Simulation summary

According to r²SCAN + SOC, Co2Ni8Ge (space group C2/m) has an anisotropy constant K of 0.39 MJ/m³, an E_MAE of 0.029 meV per magnetic atom, a magnetic anisotropy field H_K of 1.2 T, a magnetic hardness parameter √(K/(μ₀M_s²)) of 0.86 and a BH_max limit of 130 kJ/m³.

According to r²SCAN + SOC, Cr5C2 (space group C2/c) has an anisotropy constant K of 0.049 MJ/m³ and an E_MAE of 0.0042 meV per magnetic atom.

According to r²SCAN + SOC, Fe2NiSi (space group I4/mmm) has an anisotropy constant K of 0.25 MJ/m³, an E_MAE of 0.035 meV per magnetic atom, a magnetic anisotropy field H_K of 0.48 T, a magnetic hardness parameter √(K/(μ₀M_s²)) of 0.42 and a BH_max limit of 327 kJ/m³.

According to r²SCAN + SOC, MnFe2Zn6 (space group C2/m) has an anisotropy constant K of 0.077 MJ/m³, an E_MAE of 0.019 meV per magnetic atom, a magnetic anisotropy field H_K of 0.23 T, a magnetic hardness parameter √(K/(μ₀M_s²)) of 0.37 and a BH_max limit of 110 kJ/m³.

At the r²SCAN + SOC level, CrRh4Pt (space group Pmmm) shows an anisotropy constant K of 0.32 MJ/m³ and an E_MAE of 0.17 meV per magnetic atom.

According to r²SCAN + SOC, YScCo2Al (space group Imm2) has an anisotropy constant K of 0.051 MJ/m³ and an E_MAE of 0.014 meV per magnetic atom.

According to r²SCAN + SOC, Ta3CrAl2C2 (space group P3m1) has an anisotropy constant K of -0.76 MJ/m³ and an E_MAE of -0.53 meV per magnetic atom.

According to r²SCAN + SOC, GdYCu2O2S2 (space group P4mm) has an anisotropy constant K of 0.16 MJ/m³ and an E_MAE of 0.12 meV per magnetic atom.

According to r²SCAN + SOC, FeRh5Ga4 (space group P4/mmm) has an anisotropy constant K of -0.32 MJ/m³ and an E_MAE of -0.27 meV per magnetic atom.

At the r²SCAN + SOC level, Fe5Ga (space group Cmmm) shows an anisotropy constant K of 0.026 MJ/m³ and an E_MAE of 0.0023 meV per magnetic atom.

According to r²SCAN + SOC, CrMnIr2 (space group P4/mmm) has an anisotropy constant K of -25.6 MJ/m³ and an E_MAE of -4.3 meV per magnetic atom.

According to r²SCAN + SOC, Sc2MnNi9 (space group P4/mmm) has an anisotropy constant K of -0.27 MJ/m³ and an E_MAE of -0.040 meV per magnetic atom.

At the r²SCAN + SOC level, L10 CrPt (space group P4/mmm) shows an anisotropy constant K of -12.9 MJ/m³ and an E_MAE of -2.3 meV per magnetic atom.

According to r²SCAN + SOC, V4NiRh4 (space group I4/mmm) has an anisotropy constant K of 0.19 MJ/m³ and an E_MAE of 0.035 meV per magnetic atom.

At the r²SCAN + SOC level, VCo6Ga (space group P4/mmm) shows an anisotropy constant K of 0.66 MJ/m³, an E_MAE of 0.053 meV per magnetic atom, a magnetic anisotropy field H_K of 1.9 T, a magnetic hardness parameter √(K/(μ₀M_s²)) of 1.04 and a BH_max limit of 153 kJ/m³.

At the r²SCAN + SOC level, CsKMnCl4 (space group P21/m) shows an anisotropy constant K of 0.0038 MJ/m³ and an E_MAE of 0.0051 meV per magnetic atom.

At the r²SCAN + SOC level, MgMn2Ga2 (space group P4/mbm) shows an anisotropy constant K of 0.13 MJ/m³, an E_MAE of 0.031 meV per magnetic atom, a magnetic anisotropy field H_K of 0.31 T, a magnetic hardness parameter √(K/(μ₀M_s²)) of 0.40 and a BH_max limit of 172 kJ/m³.

At the r²SCAN + SOC level, V4MnGa (space group P4/mmm) shows an anisotropy constant K of 0.065 MJ/m³ and an E_MAE of 0.0068 meV per magnetic atom.

At the r²SCAN + SOC level, Co3MnN4 (space group I-42m) shows an anisotropy constant K of -1.28 MJ/m³ and an E_MAE of -0.16 meV per magnetic atom.

According to r²SCAN + SOC, inverse trirutile Cr2WO6 (space group P42/mnm) has an anisotropy constant K of -0.027 MJ/m³ and an E_MAE of -0.0079 meV per magnetic atom.

According to r²SCAN + SOC, Cu3FeS4 (space group I-42m) has an anisotropy constant K of 0.095 MJ/m³, an E_MAE of 0.084 meV per magnetic atom, a magnetic anisotropy field H_K of 0.95 T, a magnetic hardness parameter √(K/(μ₀M_s²)) of 1.37 and a BH_max limit of 13 kJ/m³.

According to r²SCAN + SOC, SrGdCrO4 (space group I4mm) has an anisotropy constant K of 0.31 MJ/m³ and an E_MAE of 0.087 meV per magnetic atom.

According to r²SCAN + SOC, Ni15PdAl4 (space group P4/mmm) has an anisotropy constant K of -0.040 MJ/m³ and an E_MAE of -0.0061 meV per magnetic atom.

According to r²SCAN + SOC, FeNi4Pt3 (space group C2/m) has an anisotropy constant K of 1.81 MJ/m³, an E_MAE of 0.23 meV per magnetic atom, a magnetic anisotropy field H_K of 5.6 T, a magnetic hardness parameter √(K/(μ₀M_s²)) of 1.84 and a BH_max limit of 133 kJ/m³.